Simulation summary

Compound  Method  Remark  Result
SnWO₄(010) (Pnna) deposited on ZnO(11-20) (P6₃mc)  r²SCAN+rVV10  -  ideal work of separation (W_sep) 0.852 J/m^2; shortest nearest-neighbor distance across the interface 2.12 Å; dipole-induced potential shift at the interface -0.710 eV
BAs(111)A (F-43m) deposited on BeS(111)B (F-43m), coincidence cell 2  r²SCAN+rVV10  -  ideal work of separation (W_sep) 2.70 J/m^2; shortest nearest-neighbor distance across the interface 1.99 Å; dipole-induced potential shift at the interface 0.768 eV
ScTe(10-10) (P6₃/mmc) deposited on Ru(10-10) (P6₃/mmc)  r²SCAN+rVV10  -  ideal work of separation (W_sep) 2.29 J/m^2; shortest nearest-neighbor distance across the interface 2.47 Å; Φ(film) − Φ(substrate) -1.30 eV
NbPd₃(001) (I4/mmm) deposited on LaN(100) (Fm-3m)  r²SCAN+rVV10  this method failed a lab check: work of separation  ideal work of separation (W_sep) 3.02 J/m^2
FeAs₂(010) (Pnnm) deposited on Al₂O₃(01-12) (R-3c)  r²SCAN+rVV10  -  ideal work of separation (W_sep) 0.447 J/m^2; shortest nearest-neighbor distance across the interface 2.76 Å; dipole-induced potential shift at the interface 0.0253 eV
Fm-3m Al(111) on P-3m1 NiTe2(0001)  r²SCAN+rVV10  -  ideal work of separation (W_sep) 0.971 J/m^2; shortest nearest-neighbor distance across the interface 2.78 Å; Φ(film) − Φ(substrate) -0.539 eV
Hf₅Si₃(10-11) (P6₃/mcm) deposited on NbP(101) (I4₁md)  r²SCAN+rVV10  -  ideal work of separation (W_sep) 3.54 J/m^2; shortest nearest-neighbor distance across the interface 2.22 Å; Φ(film) − Φ(substrate) -1.56 eV
ZnWO₄(010) (P2/c) deposited on ScAlN₂(010) (Pmc2₁) [wurtzite (10-10)], coincidence cell 2  r²SCAN+rVV10  -  ideal work of separation (W_sep) 1.27 J/m^2; shortest nearest-neighbor distance across the interface 1.92 Å; dipole-induced potential shift at the interface 0.876 eV
AgAuF₄(110) (I4/mcm) deposited on KH(110) (Fm-3m), coincidence cell 2  r²SCAN+rVV10  -  ideal work of separation (W_sep) 1.19 J/m^2; shortest nearest-neighbor distance across the interface 1.63 Å; dipole-induced potential shift at the interface 1.12 eV
Cu₂HgSiSe₄(010) (Pmn2₁) deposited on SrMg₂As₂(0001) (P-3m1), coincidence cell 2  r²SCAN+rVV10  -  ideal work of separation (W_sep) 0.657 J/m^2; shortest nearest-neighbor distance across the interface 2.23 Å; dipole-induced potential shift at the interface 0.548 eV
TiSi₂(021) (Cmcm) deposited on NiAs(10-10) (P6₃/mmc)  r²SCAN+rVV10  -  ideal work of separation (W_sep) 2.14 J/m^2; shortest nearest-neighbor distance across the interface 2.25 Å; Φ(film) − Φ(substrate) -0.175 eV
BaS₃(100) (P-42₁m) deposited on PtS(100) (P4₂/mmc), coincidence cell 3  r²SCAN+rVV10  -  ideal work of separation (W_sep) 1.26 J/m^2; shortest nearest-neighbor distance across the interface 2.32 Å; dipole-induced potential shift at the interface -0.569 eV
La₄O₄Se₃(100) (Amm2) deposited on SrS(100) (Fm-3m)  r²SCAN+rVV10  -  ideal work of separation (W_sep) 0.687 J/m^2; shortest nearest-neighbor distance across the interface 2.60 Å; dipole-induced potential shift at the interface 0.0761 eV
Ni(111) in contact with rock salt-structured TiN(001)  r²SCAN+rVV10  -  separation work 2.78 J/m^2; metal–substrate work of adhesion Wa (not exceeding 2σ_metal) 2.78 J/m^2; angle of contact 82.7 °; interface spacing 2.07 Å
Pd₄Se(001) (P-42₁c) deposited on Ti₂GaC(0001) (P6₃/mmc)  r²SCAN+rVV10  -  ideal work of separation (W_sep) 5.07 J/m^2; shortest nearest-neighbor distance across the interface 2.56 Å; Φ(film) − Φ(substrate) -0.0826 eV
Pt(100) (Fm-3m) deposited on BaHfN₂(001) (P4/nmm)  r²SCAN+rVV10  this method failed a lab check: work of separation  ideal work of separation (W_sep) 2.16 J/m^2